Simulation summary

Compound	System	Method	Remark	Result
polar o-phase (Pca21) ZrO2 (101) film with 8 layers of metal ions and vacuum on both sides	polar axis ∥ c, double-sided H2O adsorption at 3 per 37 Å² per face	r²SCAN+rVV10	not checked against measurements; it may have no barrier to the lower form; only metastable	expansion (+) or contraction (−) of the 1–2 cation layer spacing relative to bulk (numbering starts at the face the polarization points toward) -9.4 %; expansion (+) or contraction (−) of the 2–3 cation layer spacing relative to bulk (numbering starts at the face the polarization points toward) 2.3 %; expansion (+) or contraction (−) of the 3–4 cation layer spacing relative to bulk (numbering starts at the face the polarization points toward) 1.0 %; expansion (+) or contraction (−) of the 4–5 cation layer spacing relative to bulk (numbering starts at the face the polarization points toward) 0.9 %; expansion (+) or contraction (−) of the 5–6 cation layer spacing relative to bulk (numbering starts at the face the polarization points toward) 1.4 %; expansion (+) or contraction (−) of the 6–7 cation layer spacing relative to bulk (numbering starts at the face the polarization points toward) 0.1 %
a free-standing (011) film of 10 cation layers cut from polar orthorhombic (Pca21) HfO2	polar axis c, bare	r²SCAN+rVV10	this method missed its lab check; it may have no barrier to the lower form; only metastable	expansion (+) or contraction (−) of the 1–2 cation layer spacing relative to bulk (numbering starts at the face the polarization points toward) -25.0 %; expansion (+) or contraction (−) of the 2–3 cation layer spacing relative to bulk (numbering starts at the face the polarization points toward) 15.4 %; expansion (+) or contraction (−) of the 3–4 cation layer spacing relative to bulk (numbering starts at the face the polarization points toward) -5.1 %; expansion (+) or contraction (−) of the 4–5 cation layer spacing relative to bulk (numbering starts at the face the polarization points toward) 4.5 %; expansion (+) or contraction (−) of the 5–6 cation layer spacing relative to bulk (numbering starts at the face the polarization points toward) -2.3 %; expansion (+) or contraction (−) of the 6–7 cation layer spacing relative to bulk (numbering starts at the face the polarization points toward) 4.7 %
m-Hf0.5Zr0.5O2 (010) slab in vacuum (P21/c, 6 cation layers)	Hf and Zr on alternate atomic planes, top and bottom surfaces each with 1 × (2 Cl in place of one O) per 27 Å² cell	r²SCAN+rVV10	not checked against measurements	percent change in the distance between cation planes 1 and 2 with respect to the bulk (counting from the side with the higher vacuum level) 0.5 %; percent change in the distance between cation planes 2 and 3 with respect to the bulk (counting from the side with the higher vacuum level) 0.0 %; percent change in the distance between cation planes 3 and 4 with respect to the bulk (counting from the side with the higher vacuum level) 0.2 %; percent change in the distance between cation planes 4 and 5 with respect to the bulk (counting from the side with the higher vacuum level) -0.1 %; percent change in the distance between cation planes 5 and 6 with respect to the bulk (counting from the side with the higher vacuum level) 2.6 %